[DD-r²SCAN] Si2N2O (Cmc21), Co on Si's site, net spin 4 μB at charge -1 and 3 μB at charge -2 (remark: such values missed their lab check): spectral width of the emission at T = 0 K (e⁻ capture, initial q = -1) = 0.58 eV, luminescence band width at 0 K for capture of a hole by the defect with charge -2 = 0.59 eV